Computed values

Compound & Space group & Theory & Result \\
\hline
intermetallic Zr$_6$CoRh & I4/mmm, #139 & r²SCAN & unscreened intraband plasma energy 3.64 eV; smallest principal value of unscreened ħω_p 3.16 eV; energy of the lowest plasmon mode 17.00 eV; plasmonic FOM (−Re ε/Im ε) at 633 nm 0.24; solar energy absorption of an opaque layer 37 %; light transmittance τ$_v$ of a 10 nm layer 21 % \\
intermetallic Ag$_6$Ga$_8$Sn & R$\bar{3}$, #148 & r²SCAN & unscreened intraband plasma energy 5.67 eV; smallest principal value of unscreened ħω_p 4.12 eV; energy of the lowest plasmon mode 11.73 eV; plasmonic FOM (−Re ε/Im ε) at 633 nm 1.3; solar energy absorption of an opaque layer 19 %; light transmittance τ$_v$ of a 10 nm layer 16 % \\
strontium zinc titanium oxide Sr$_4$ZnTi$_3$O$_{12}$ & Im$\bar{3}$m, #229 & r²SCAN & unscreened intraband plasma energy 2.29 eV; energy of the lowest plasmon mode 1.56 eV; width of the transparent region above the plasmon frequency 0.00 eV; solar energy absorption of an opaque layer 74 %; light transmittance τ$_v$ of a 10 nm layer 96 %; mean imaginary part of the interband dielectric function from 800 to 2500 nm 4.6 \\
Ca2MgNi3Ge4 & P-4m2 & r²SCAN & unscreened intraband plasma energy 4.80 eV; smallest principal value of unscreened ħω_p 3.82 eV; energy of the lowest plasmon mode 15.05 eV; plasmonic FOM (−Re ε/Im ε) at 633 nm 0.55; solar energy absorption of an opaque layer 39 %; light transmittance τ$_v$ of a 10 nm layer 43 % \\